In2 Pd1 Zr1 [P4/mmm], neutral native indium interstitial (In_i), 32-atom supercell by PBEsol -> density of states within about 0.4 eV of the Fermi energy 0.449 states/eV per atom
Al6 Cu1 Ni1 Pt2 [P3m1], neutral aluminum monovacancy (V_Al) (next to 3 Ni and 3 Pt), 30-atom supercell by HLE17 -> density of states within about 0.4 eV of the Fermi energy 0.258 states/eV per atom
NaBi2 [Fd-3m], K substituting for Na, 12.5% K by r2SCAN+D3(BJ) (remark: doubtful) -> density of states within about 0.4 eV of the Fermi energy 0.263 states/eV per atom
Pt2 Si1 [P-62m], germanium substituting for silicon (Ge_Si) (site 1 of 2), Ge doping level: 5.56% by PBEsol -> density of states within about 0.4 eV of the Fermi energy 0.207 states/eV per atom
MgRhNiIn [F-43m], neutral H interstitial, 32-atom cell by vdW-DF3-opt2 (remark: doubtful) -> density of states within about 0.4 eV of the Fermi energy 0.446 states/eV per atom
Ta1 Zn1 [P4/nmm] by r2SCAN -> density of states within about 0.4 eV of the Fermi energy 0.751 states/eV per atom
Pd5Au2Cu [Pbam], neutral Pd vacancy (site 1 of 3), 32-atom cell by optPBE-vdW -> density of states within about 0.4 eV of the Fermi energy 1.107 states/eV per atom
Pt1 Ru2 Sc3 [P-3m1], neutral platinum monovacancy (V_Pt), 36-atom supercell by r2SCAN+SOC -> density of states within about 0.4 eV of the Fermi energy 0.479 states/eV per atom
Au1 Ba1 Sc1 [P4/nmm], hafnium substituting for scandium (Hf_Sc), substituted fraction x = 1/8 by HSE06 -> density of states within about 0.4 eV of the Fermi energy 1.060 states/eV per atom
ordered Mg0.75Zn0.25Pt [C2/m], indium substituting for zinc (In_Zn), substituted fraction x = 1/4 by rev-vdW-DF2 (remark: doubtful) -> density of states within about 0.4 eV of the Fermi energy 0.249 states/eV per atom
ordered Sn0.5Ge0.5 [Cm], phosphorus substituting for germanium (P_Ge) (site 4 of 4), substituted fraction x = 1/16 by r2SCAN -> density of states within about 0.4 eV of the Fermi energy 0.190 states/eV per atom
Ge6 Ru7 Sc4 [Im-3m], arsenic substituting for germanium (As_Ge), substituted fraction x = 1/12 by HSE06 -> density of states within about 0.4 eV of the Fermi energy 0.509 states/eV per atom
Magnéli phase Ti6O11 [P-1] by PBEsol -> density of states within about 0.4 eV of the Fermi energy 0.520 states/eV per atom, spin polarization P close to the Fermi level 14.49 %, maximum spin magnetic moment on a single atom 0.249 μ_B
TaNb2Ge6 [C222], Bi substituting for Ge (next to 5 Ge, 2 Nb and 3 Ta), 16.7% Bi by HSE06 -> density of states within about 0.4 eV of the Fermi energy 0.284 states/eV per atom
Cr3 N1 Pt1 [Pm-3m] by PBEsol (remark: not the ground state; doubtful) -> density of states within about 0.4 eV of the Fermi energy 1.245 states/eV per atom
Al1 Co1 Rh1 Zn1 [F-43m], neutral aluminum monovacancy (V_Al), 32-atom supercell by HSE06 -> density of states within about 0.4 eV of the Fermi energy 0.354 states/eV per atom, spin polarization P close to the Fermi level -21.82 %, M_tot per cell 10.65 μ_B, maximum spin magnetic moment on a single atom 1.948 μ_B
Bi1 C3 Ti4 [R-3m], neutral titanium monovacancy (V_Ti) (6-fold site), 32-atom supercell by PBEsol -> density of states within about 0.4 eV of the Fermi energy 0.486 states/eV per atom
V [Im-3m], substitutional cobalt (Co_V), Co doping level: 3.12% by r2SCAN -> density of states within about 0.4 eV of the Fermi energy 1.476 states/eV per atom
TiZnIn2 [P4/mmm], Mn substituting for Ti, 25% Mn by r2SCAN -> density of states within about 0.4 eV of the Fermi energy 0.402 states/eV per atom, spin polarization P close to the Fermi level 14.22 %, M_tot per cell 4.695 μ_B, maximum spin magnetic moment on a single atom 4.053 μ_B
Cu7 Ir1 [Fm-3m] by HSE12s -> density of states within about 0.4 eV of the Fermi energy 0.291 states/eV per atom
Au2 Co1 La5 [Pbam] by r2SCAN+rVV10 -> density of states within about 0.4 eV of the Fermi energy 0.970 states/eV per atom
Co1 Ni2 Pt2 [R3m], neutral oxygen interstitial defect (O_i), 35-atom supercell by r2SCAN+rVV10 -> density of states within about 0.4 eV of the Fermi energy 0.912 states/eV per atom, spin polarization P close to the Fermi level -54.88 %, M_tot per cell 29.41 μ_B, maximum spin magnetic moment on a single atom 2.120 μ_B
Cu4 Sc3 Si4 [C2/m], aluminum substituting for silicon (Al_Si) (3-fold site), substituted fraction x = 1/12 by LDA -> density of states within about 0.4 eV of the Fermi energy 0.319 states/eV per atom
C1 N1 Zr3 [R3m], neutral zirconium monovacancy (V_Zr) (next to 3 C and 3 N), 35-atom supercell by r2SCAN (remark: doubtful: the average over energy may be far from the value at the Fermi level itself, and can even change the other way) -> density of states within about 0.4 eV of the Fermi energy 0.531 states/eV per atom
Ni4 Pd1 Pt3 [P4mm], copper substituting for nickel (Cu_Ni) (site 2 of 4), Cu doping level: 25% by LDA -> density of states within about 0.4 eV of the Fermi energy 1.337 states/eV per atom, spin polarization P close to the Fermi level -34.80 %, M_tot per cell 3.183 μ_B, maximum spin magnetic moment on a single atom 0.756 μ_B
Se8 Ta3 W1, two-dimensional crystal by HSEsol -> density of states within about 0.4 eV of the Fermi energy 0.309 states/eV per atom
3R-LiTiS2 [R-3m], neutral Ti vacancy, 52-atom cell by mTASK -> density of states within about 0.4 eV of the Fermi energy 0.398 states/eV per atom
Ir2 Y1 [P63/mmc] by r2SCAN -> density of states within about 0.4 eV of the Fermi energy 0.550 states/eV per atom
Si1 Sr4 Zn3 [Pmm2], neutral zinc monovacancy (V_Zn) (site 3 of 3), 32-atom supercell by HSE06 -> density of states within about 0.4 eV of the Fermi energy 0.595 states/eV per atom
ordered Hf2.5Zr0.5C2N [P3m1], phosphorus substituting for carbon (P_C) (site 1 of 4), substituted fraction x = 1/16 by HSE06 -> density of states within about 0.4 eV of the Fermi energy 0.145 states/eV per atom
La2Ni3PtSi2Ge2 [I212121] by LDA -> density of states within about 0.4 eV of the Fermi energy 0.601 states/eV per atom
Sc2Co3Ga [R-3m] by HSE06 (remark: doubtful: a missing or small moment may come from starting with too little spin, or none) -> density of states within about 0.4 eV of the Fermi energy 0.710 states/eV per atom